Calculated properties

Q: What does optB88-vdW//rev-vdW-DF2 give for the reaction Mo(NH3)(OH)* → MoO(NH3)* + H* on Mo/N-terminated β-Mo2N(001) (remark: the same calculation in rev-vdW-DF2 missed its lab check)?
A: The activation barrier from the adsorbed reactant is 0.99 eV.